{"formula": "Ge(100)-(2×1), with one H on each dimer atom", "case": "ordered monolayer of the alkene C4H8 (Ge-H* + R-CH=CH2 → Ge-CH2CH2R*, R = ethyl), 3.13 molecules per nm², 1 per cell", "xc": "r²SCAN+rVV10 on rev-vdW-DF2 geometries", "remark": "this kind of calculation missed its lab check; such changes were mostly too negative", "coating-induced vacuum level shift without band bending [eV]": -0.65}
{"formula": "amorphous WO3 slab with a surface OH density of 4.1 per nm², modeling the native oxide on tungsten", "case": "bis(ethylcyclopentadienyl)ruthenium adsorbed on a full inhibitor layer of trimethoxy(propyl)silane (bound by Si(nPr)(OMe)3 + H* → SiC5H13O2* + CH4O; 2.0 per nm²), 10 Pa gas pressure, 1.46 nm² cell", "xc": "transition-state theory on r²SCAN+rVV10", "remark": "not checked against measurements; one patch of a glass that a learned potential made; with estimated vibrations", "base-10 logarithm of the equilibrium fractional coverage of the intact adsorbate at 250 °C, without reactions": -7.7}
{"formula": "reaction [CoCl2]2(g) → 2 CoCl2(s)", "xc": "rev-vdW-DF2", "remark": "this method missed its lab check, putting depositions too far uphill", "reaction energy (electronic) [eV]": -2.24, "Gibbs free energy of reaction at 200 °C and 1 bar partial pressure of each gas [eV]": -1.00, "Gibbs free energy of reaction at 300 °C and 1 bar partial pressure of each gas [eV]": -0.76, "Gibbs free energy of reaction at 400 °C and 1 bar partial pressure of each gas [eV]": -0.52}
{"formula": "monoclinic HfO2", "sg": "P21/c", "case": "W on Hf's site, charge +1, spin 1/2, about C1 symmetry, nucleus: Hf with 7 O at 2.03 to 2.23 Å, 3.92 Å from the atom with the most spin", "xc": "r²SCAN on HSE06 geometries", "remark": "hardly checked against measurements for such a metal; the isotropic part lacks core polarization", "isotropic component of the ¹⁷⁷Hf hyperfine tensor [MHz]": 6.26, "¹⁷⁷Hf dipolar HFC A_dip (A∥ = A_iso + 2A_dip) [MHz]": 0.36}
{"formula": "Ga-doped m-ZrO2 (P21/c), 12.5 cat% Ga, with 3.12% compensating O vacancies", "case": "in-plane cell vectors of the polar phase's (111) plane scaled by -2% biaxial strain, own orientation of lowest energy, one special quasi-random Zr28Ga4O62 cell", "xc": "r²SCAN+rVV10", "remark": "not checked against measurements; the monoclinic phase is strongly distorted", "average clamped static dielectric constant": 22.8, "clamped out-of-plane static permittivity, long axis ≈55° and twofold axis ≈55° from the film normal, normal within its acute angle": 20.9, "orientationally averaged ε_∞": 4.72, "lowest principal static dielectric constant at constant strain": 16.9, "middle principal static relative permittivity at fixed strain": 21.4, "maximum principal value of the clamped static dielectric tensor (constant strain)": 30.1}
{"formula": "the gas-phase dissociation SnH2(CO) → SnH(CO) + H", "xc": "ωB97M-V//ωB97X-D3(BJ)", "remark": "not checked against measurements", "ΔE_diss(0 K) [eV]": 2.58}
{"formula": "gas-phase reaction GaMe2(NHEt) → GaMe2(NH2) + C2H4", "xc": "CCSD(T)//PBE0-D3(BJ)", "remark": "not checked against measurements", "molar enthalpy of reaction, Δ_rH_m, at 298 K [kJ/mol]": 62.7}
{"formula": "polar orthorhombic (Pca21) ZrO2", "case": "(001) film at +1% biaxial strain", "xc": "r²SCAN+rVV10", "effective coordination number of Zr": 6.7, "mean bond length around Zr [Å]": 2.153, "effective coordination number of O": 3.4, "mean bond length around O [Å]": 2.153}
{"formula": "bare NiAl(110) surface", "case": "surface Al atom (bonded to 6 Ni and 4 Al, and to O of the adsorbate; level with the adsorbate-free surface's top heavy atom; one of 2 alike) beside reacted H2O2 (split into 2 × OH (on Al and Ni)), adsorbed at an areal density of 1.08/nm²", "xc": "RPBE ΔSCF on r²SCAN+rVV10 geometries", "remark": "its lab check passed, but had no case like this; its calibration, in a metal, may not carry over; other products may be lower", "BE(Al 2p3/2) relative to the Fermi edge with single-line experimental calibration [eV]": 72.94}
{"formula": "TiC", "sg": "Fm-3m", "case": "randomly placed Cl atoms on C sites, 12.0 per 100 lattice sites, or 24% of the C sites", "xc": "PBEsol", "typical nearest-neighbor distance d(Cl–Cl) [Å]": 2.97, "typical shortest Cl–C distance for each Cl atom [Å]": 3.09, "typical shortest Cl–Ti distance for each Cl atom [Å]": 2.33, "typical nearest-neighbor distance d(C–C) [Å]": 3.08, "typical shortest C–Ti distance for each C atom [Å]": 2.04, "typical nearest-neighbor distance d(Ti–Ti) [Å]": 2.86}
{"formula": "Mn-substituted polar orthorhombic ZrO2 with Mn on 3.12% of cation sites and 1.56% of the O sites vacant to compensate it", "case": "fully relaxed Zr31MnO63 supercell, one special quasi-random structure", "xc": "LDA", "average clamped static dielectric constant": 24.7, "static dielectric constant for E ∥ a (long axis), clamped cell": 21.1, "static dielectric constant along b at fixed strain": 26.2, "ε_33^S (static, polar axis c)": 26.6}
{"formula": "the reactant complex of the gas-phase ligand exchange SiCl(CH3)3 + BH3 → SiHCl(CH3)2 + BH2CH3", "case": "singlet", "xc": "ωB97M-V//ωB97X-D3(BJ)", "remark": "not checked against measurements", "relative enthalpy at 298 K (vs. separated reactants) [kJ/mol]": -24.6}
{"formula": "amorphous SiO2 with 4.1 OH per nm²", "case": "(cyclopentadienyl)trimethoxohafnium adsorbed on a full inhibitor layer of acetic acid (bound by AcOH + OH* → C2H3O2* + H2O; 3.4 per nm²), 1.45 nm² cell", "xc": "ωB97M-V//r²SCAN+rVV10", "remark": "not checked against measurements; one patch of a glass that a learned potential made; the slab has a lower form", "E_ads of the molecule (negative = bound) [eV]": -0.93}
{"formula": "reaction AlH3(N(CH3)3)* → AlH3* + N(CH3)3* on Al-terminated RuAl(100) precovered with 1.9 tmm per nm²", "case": "1.07 nm² cell, tmm: trimethylenemethane", "xc": "r²SCAN+rVV10//rev-vdW-DF2", "remark": "the same calculation in rev-vdW-DF2 missed its lab check on clean surfaces' barriers; no saddle was found on the path", "energy of the highest point on the proposed path relative to the adsorbed reactant [eV]": 1.08, "highest energy on the proposed pathway, relative to the vapor-phase reactant [eV]": -1.28, "highest energy along the proposed pathway minus the clean-surface value, both relative to the gas phase [eV]": 0.16}
{"formula": "Re on Mo's site beside a vacancy of Se in free-standing monolayer 2H-MoSe2", "xc": "HSE06", "favoured charge state q for E_F in the middle of the gap [e]": 0.00, "highest accessible stable charge state q [e]": 1, "minimum stable defect charge q_min [e]": -1}
{"formula": "F on Se's site in free-standing monolayer GaSe", "xc": "HSE06", "remark": "such sites, shapes and spins missed their lab check", "total magnetic moment (spin only) in charge state -1 [μB]": 0.0, "d(F–Ga) to the nearest neighbour at q = -1 [Å]": 1.87, "Q_B(F) at q = -1 [e]": -0.81}
{"formula": "an isolated pair of neutral Si and Ag atoms", "case": "lowest electronic state found, spin-unrestricted", "xc": "scalar-relativistic LDA", "remark": "unlike r2SCAN's", "difference between the numbers of majority- and minority-spin electrons at 1.3 Å": 1, "difference between the numbers of majority- and minority-spin electrons at 1.4 Å": 1, "difference between the numbers of majority- and minority-spin electrons at 1.5 Å": 1}
{"formula": "carbon", "sg": "Fd-3m", "case": "complex of the C self-interstitial and an interstitial H atom, charge -1, Cs symmetry, local vibrational mode: the 2nd highest of 7 found about its light atoms", "xc": "r²SCAN", "harmonic wavenumber [1/cm]": 1886, "ω_harm (defect H → D) [1/cm]": 1878, "harmonic wavenumber ν̃ with the defect's carbon-12 atom replaced by carbon-13 [1/cm]": 1863, "harmonic frequency with one ¹²C atom 1.31 Å from the defect's C replaced by ¹³C [1/cm]": 1850}
{"formula": "the gas-phase reaction [Ga(iPr)3]2 → 2 Ga(iPr)3", "xc": "ωB97M-V//PBE0-D3(BJ)", "remark": "the dimer is a loose pair", "dissociation enthalpy at 298 K [kJ/mol]": 34.8, "ΔG (298 K, 1 bar) [kJ/mol]": -19, "ΔG (500 K, 1 bar) [kJ/mol]": -59, "ΔG (700 K, 1 bar) [kJ/mol]": -98}
{"formula": "magnesium monoxide", "case": "As atom occupying an O lattice site, neutral charge state, 1 unpaired electron, defect concentration 1 × 10²⁰ cm⁻³", "xc": "r²SCAN + T-matrix and Boltzmann transport", "remark": "this method missed its lab check; leaves out scattering by the defect's spin or reorientation", "⟨τ_ph-def⁻¹⟩ at 2 THz [ns⁻¹]": 2.6, "⟨τ_ph-def⁻¹⟩ at 3 THz [ns⁻¹]": 19, "⟨τ_ph-def⁻¹⟩ at 4 THz [ns⁻¹]": 110, "⟨τ_ph-def⁻¹⟩ at 6 THz [ns⁻¹]": 290, "⟨τ_ph-def⁻¹⟩ at 8 THz [ns⁻¹]": 200, "⟨τ_ph-def⁻¹⟩ at 12 THz [ns⁻¹]": 280}
{"formula": "surface reaction Si2H6* + F* → SiH3SiH2* + HF* on the Si-terminated (112) surface of tetragonal MoSi2", "xc": "RPBE//rev-vdW-DF2", "remark": "not checked against measurements", "surface reaction energy ΔE, each adsorbate in its own cell [eV]": 0.75}
{"formula": "polar orthorhombic (Pca21) HfO2 with Lu on 12.5% of the cation sites and Ta on 12.5% of the cation sites", "case": "stress-free, one quasi-random Hf24Lu4Ta4O64 cell, uniform polarization reversal with the polar and spacer layers swapping roles", "xc": "r²SCAN+rVV10", "remark": "not checked against measurements; another path to the same state is lower", "polarization reversal barrier [meV per formula unit]": 74.3}
{"formula": "amorphous 3:1:2 indium-gallium-zinc oxide", "case": "O atom (neighbours In at 2.05 Å (which has 5 O), In at 2.08 Å (5 O), In at 2.31 Å (6 O), In at 2.56 Å (6 O)), non-defective cell, melt-quench realization 3, spectrum broadened by 1 eV, photon energies calibrated using the experimental ZnO peak", "xc": "r²SCAN with half a core hole", "remark": "such values missed their lab check; a learned potential made the glass", "oxygen K-edge XAS onset (0.25 Mb cross-section threshold) [eV]": 531.38, "O K-edge XAS intensity-weighted average energy (IWAE, 528–548 eV) [eV]": 538.23, "O K-edge XAS peak position (1st of 3 peaks) [eV]": 533.2, "absorption peak position E_peak at the O K edge (peak 2 of 3) [eV]": 536.9, "energy position of peak 3 of 3 in the O K-edge absorption spectrum [eV]": 544.8}
{"formula": "the reaction CH2C(CH)CH2* → CH2CCH2* + CH* on Al/Rh-terminated RhAl(110)", "xc": "rev-vdW-DF2", "remark": "not checked against measurements", "surface reaction energy ΔE, each adsorbate in its own cell [eV]": 0.42}
{"formula": "zero-bias junction of w-Ga0.67Sc0.33N(0001) with N-terminated TaN(111) on both sides", "case": "8 cation layers thick, ordered alloy with zigzag minority-cation chains, rocksalt TaN strained to match the film, abrupt interfaces, single domain, layers numbered from the interface the polarization points away from", "xc": "r²SCAN+rVV10", "remark": "not checked against measurements; the electrode is strained by up to 6.5%; an electrode reconstructed", "average atoms-in-molecules (AIM) charge per cation in cation layer 1 [e]": 1.72, "average atoms-in-molecules (AIM) charge per cation in cation layer 2 [e]": 1.71, "average atoms-in-molecules (AIM) charge per cation in cation layer 3 [e]": 1.70, "average atoms-in-molecules (AIM) charge per cation in cation layer 4 [e]": 1.70, "average atoms-in-molecules (AIM) charge per cation in cation layer 5 [e]": 1.70, "average atoms-in-molecules (AIM) charge per cation in cation layer 6 [e]": 1.70}
{"formula": "reaction Ru(chd)(CO)* → Ru(CO)* + chd* on Ru(0001)", "case": "chd: 1,3-cyclohexadiene", "xc": "r²SCAN+rVV10//rev-vdW-DF2", "remark": "this method puts whole depositions too far uphill", "surface reaction energy ΔE, each adsorbate in its own cell [eV]": 0.14}
{"formula": "InGaZnO4 (amorphous, low density, 4.75 g/cm³)", "case": "O atom (bonded to 2 In and 1 Ga at 1.85 to 2.17 Å), quenched, defect-free, sample ID 5", "xc": "HSE06 on r²SCAN geometries", "remark": "such values missed their lab check; a learned potential made the glass", "NQCC C_Q for ¹⁷O [MHz]": -4.00}
{"formula": "splitting of chemisorbed SiBr2I2 into adsorbed SiBrI2 and a bromine adatom on Si-terminated NbSi2(10-12)", "xc": "RPBE//rev-vdW-DF2", "remark": "not checked against measurements", "surface reaction energy ΔE, each adsorbate in its own cell [eV]": -1.22}
{"formula": "gas-phase dissociative electron attachment e⁻ + Zr(NEtMe)3 → Zr(NEtMe)2⁻ + NEtMe", "xc": "PBE0-D3(BJ)//ωB97X-D3(BJ)", "remark": "not checked against measurements", "thermochemical threshold at 0 K [eV]": 3.41}
{"formula": "elementary step SiClI* → SiI* + Cl* at the Ni/Si-terminated (111) surface of NiSi", "xc": "rev-vdW-DF2", "remark": "not checked against measurements; the surface itself rearranges; a bond is so stretched that an adsorbate may be little more than its pieces", "surface reaction energy ΔE, each adsorbate in its own cell [eV]": -0.80}
{"formula": "abstraction MoO2Br2(g) + SiCl3(g) → MoO2Br(g) + SiBrCl3(g)", "xc": "ωB97X-D3(BJ)", "r(Mo–Br) of the reacting bond in the first reactant [Å]": 2.38, "MBO of the reacting Mo–Br bond in reactant 1": 1.03, "Hirshfeld partial charge on the Mo atom of the first reactant [e]": 0.83}
{"formula": "hafnium(III) nitride", "sg": "Fm-3m", "case": "Mn diffusion via vacancies, occupying the Hf lattice site, associated with a missing Hf atom", "xc": "optB86b-vdW on r²SCAN geometries", "remark": "not checked against measurements", "binding energy of the solute–vacancy pair (positive values mean binding) [eV]": 0.00}